Computed values

At the r²SCAN+rVV10 level, the reaction Zn-O-H* + SiCl4 → Zn-O-SiCl3* + HCl (next cycle's ligand exchange; following O-H* + ZnMe2 → O-ZnMe* + CH4 and then O-ZnMe* + H2O → O-Zn(OH)* + CH4; the grafted Zn is bonded to one O and one OH of the surface) on OH-terminated α-cristobalite SiO2(101) with 4.9 OH nm⁻² as single silanols (A_cell = 1.63 nm²) (remark: other bonds change too) shows a zero-point correction to the activation barrier (from an intermediate) of -0.01 eV, a zero-point correction to the transition-state energy (relative to the separated reactants) of 0.02 eV and a zero-point correction to the reaction energy (from the separated reactants to the separated products) of -0.11 eV.